[HSE06+D3] ordered Ga0.75Al0.25Sb (P-43m): computed minimum vertical gap between the valence and conduction bands = 1.31 eV, computed fundamental gap including spin–orbit effects = 0.90 eV, density = 5.41 g/cm³, energy relative to the most stable decomposition products = 4 meV per atom
[HSE06] Rb2MoO4 (Pnma): computed minimum vertical gap between the valence and conduction bands = 6.14 eV